First-principles data

In [I4/mmm], -1.5% biaxial strain in the (100) plane by rev-vdW-DF2 (remark: doubtful) → energy relative to the unstrained cell 2.238 meV/atom
ScBiSb2Se2Te4 [Pm], +0.5% biaxial strain in the (010) plane by PET-MAD-S 1.6+D3(BJ) (machine-learned potential) → energy relative to the unstrained cell 0.268 meV/atom, mean in-plane stress, positive in tension 0.260 GPa
CaZn7O8 [P3m1], +0.75% biaxial strain in the (10-10) plane by r2SCAN meta-GGA → energy relative to the unstrained cell 0.684 meV/atom, mean in-plane stress, positive in tension 1.182 GPa
hafnium zirconium tin sulfide HfZrSnS₆ [Cm], +2% biaxial strain in the (001) plane by PET-MAD-S 1.6+D3(BJ) (machine-learned potential) → energy relative to the unstrained cell 8.121 meV/atom, mean in-plane stress, positive in tension 2.844 GPa
InSn intermetallic [P4/mmm], +2% uniaxial strain along [100], other dimensions held by optPBE-vdW (remark: doubtful) → energy relative to the unstrained cell 2.359 meV/atom
vulcanite CuTe [Pmmn], +4.5% biaxial strain in the (001) plane by DFT-LDA (remark: doubtful) → energy relative to the unstrained cell 21.05 meV/atom
D022 Al₃V, +1% biaxial strain in the (110) plane, other dimensions held by HISS → energy relative to the unstrained cell 3.206 meV/atom, mean in-plane stress, positive in tension 3.526 GPa
SnPb3F4Br4 [Cm], -1.6% uniaxial strain along [010] by optB88-vdW (remark: doubtful: the cells may differ in a second way, such as a distortion that only some of them made, so their differences needn't come from the stated change) → energy relative to the unstrained cell 1.858 meV/atom, uniaxial stress, positive in tension -0.854 GPa
Ca2SnGeSe4 [P2/m], -0.75% biaxial strain in the (001) plane by MACE-MPA-0 (machine-learned potential) → energy relative to the unstrained cell 0.741 meV/atom, mean in-plane stress, positive in tension -0.600 GPa
CaLaNiCu intermetallic [Amm2], -1.5% uniaxial strain along [001] by PET-OMAD-S (machine-learned potential) (remark: doubtful: it relaxed to a cell whose proportions differ from the given one's by over 8%) → energy relative to the unstrained cell 0.650 meV/atom, uniaxial stress, positive in tension -0.662 GPa
potassium cadmium tin sulfide K₂CdSnS₄ [I-42m], +0.5% biaxial strain in the (110) plane by r2SCAN meta-GGA → energy relative to the unstrained cell 0.261 meV/atom, mean in-plane stress, positive in tension 0.323 GPa
indium chloride InCl [Cmcm], +0.75% biaxial strain in the (001) plane by DFT-LDA → energy relative to the unstrained cell -0.029 meV/atom, mean in-plane stress, positive in tension 0.197 GPa
calcium mercury iodide CaHgI₂ [R-3m], +4.5% biaxial strain in the (11-20) plane, other dimensions held by DFT (PBEsol) → energy relative to the unstrained cell 8.065 meV/atom, mean in-plane stress, positive in tension 0.622 GPa
rhombohedral CNi₃, -1.2% biaxial strain in the (0001) plane by MACE-MPA-0 (machine-learned potential) → energy relative to the unstrained cell 2.792 meV/atom, mean in-plane stress, positive in tension -3.859 GPa
InGaS2 [Pmn21], -2.4% uniaxial strain along [010], other dimensions held by PET-OMat-S (machine-learned potential) (remark: doubtful: it relaxed to a cell whose proportions differ from the given one's by over 8%) → energy relative to the unstrained cell 4.684 meV/atom, uniaxial stress, positive in tension -2.487 GPa
zinc selenide ZnSe [P3m1], +3% biaxial strain in the (0001) plane by Stillinger-Weber (force field) → energy relative to the unstrained cell 15.33 meV/atom, mean in-plane stress, positive in tension 3.685 GPa
B₂CdO₆Pb [R-3], +2.4% biaxial strain in the (10-10) plane, other dimensions held by DFT (PBEsol) → energy relative to the unstrained cell 10.42 meV/atom, mean in-plane stress, positive in tension 5.769 GPa
Al₂CNOSc [R-3m], +3% uniaxial strain along [11-20], other dimensions held by r2SCAN+rVV10 → energy relative to the unstrained cell 11.68 meV/atom, uniaxial stress, positive in tension 10.96 GPa
Ag₂GeTe₄Zn [I-4], +1.2% shear strain between [100] and [001] by MACE-MPA-0 (machine-learned potential) → energy relative to the unstrained cell 0.255 meV/atom, shear stress 0.214 GPa
Al4C2SSe [I-4], +1.8% shear strain between [100] and [001] by PET-OMat-S (machine-learned potential) → energy relative to the unstrained cell 1.484 meV/atom, shear stress 1.645 GPa
Mg₄S₂Se₃Zn [Imm2], -1.5% biaxial strain in the (001) plane by r2SCAN+D4 → energy relative to the unstrained cell 1.928 meV/atom, mean in-plane stress, positive in tension -0.879 GPa
cubic AsGa, +1.5% shear strain between [110] and [001] by DFT-LDA → energy relative to the unstrained cell 0.902 meV/atom, shear stress 0.849 GPa
cadmium magnesium sulfide CdMgS₂ [Pmn2₁], -1.2% uniaxial strain along [001] by optB88-vdW → energy relative to the unstrained cell 0.305 meV/atom, uniaxial stress, positive in tension -0.310 GPa
As₃GaIn₄Sb₂ [R3m], +1.5% biaxial strain in the (11-20) plane, other dimensions held by r2SCAN meta-GGA → energy relative to the unstrained cell 4.887 meV/atom, mean in-plane stress, positive in tension 1.706 GPa
beryllium oxide BeO₂ [Pa-3], -1% biaxial strain in the (001) plane by PET-OMAD-S (machine-learned potential) → energy relative to the unstrained cell 1.514 meV/atom, mean in-plane stress, positive in tension -3.859 GPa
MgS₂SeZn₂ [P3m1], +0.5% biaxial strain in the (0001) plane by PET-OMat-S (machine-learned potential) → energy relative to the unstrained cell 0.409 meV/atom, mean in-plane stress, positive in tension 0.581 GPa
GaAlB2N4 [Cm], -1.6% biaxial strain in the (100) plane by DFT (PBEsol) → energy relative to the unstrained cell 8.528 meV/atom, mean in-plane stress, positive in tension -10.11 GPa
As₄GeHg₂Si [I-4], -2% uniaxial strain along [001] by PBEsol+D3 → energy relative to the unstrained cell 1.370 meV/atom, uniaxial stress, positive in tension -0.860 GPa
AgSScSe [Cm], -2% biaxial strain in the (010) plane by r2SCAN meta-GGA → energy relative to the unstrained cell 6.611 meV/atom, mean in-plane stress, positive in tension -2.512 GPa
BaCu₂GeS₃Se [P1], -2% biaxial strain in the (100) plane by DFT (PBEsol) → energy relative to the unstrained cell 4.899 meV/atom, mean in-plane stress, positive in tension -1.776 GPa
AsCa₂PS₆ [R3], +1% biaxial strain in the (0001) plane, other dimensions held by MACE-MPA-0+D3(BJ) (machine-learned potential) → energy relative to the unstrained cell 1.354 meV/atom, mean in-plane stress, positive in tension 0.913 GPa
chalcopyrite AgGaS2 [I-42d], -4.5% biaxial strain in the (001) plane by MACE-MPA-0 (machine-learned potential) → energy relative to the unstrained cell 17.13 meV/atom, mean in-plane stress, positive in tension -2.812 GPa